First-principles data

PBE+D3(BJ) gives Au2CdGeO4 (space group P-3m1) (on the lattice of Ag2CdGeO4) (remark: doubtful) an average of the 3 shortest interatomic distances from the Au site of 2.420 Å.